First-principles data

PBE predicts that InGaAsSb [Cm, monoclinic] (under biaxial strain of +1% in the (010) plane) has a distance from Sb to its farthest first-shell neighbor of 2.887 Å and a (010) out-of-plane strain of -0.592 %. MACE-MPA-0 (machine-learned potential) predicts that Ba2LaNbO6 [Fm-3m, cubic] has a longitudinal acoustic velocity (polycrystalline average) of 5.352 km s⁻¹, a transverse elastic wave velocity in the polycrystal of 2.445 km s⁻¹ and a Debye temperature ΘD from the average sound velocity of 319.7 K.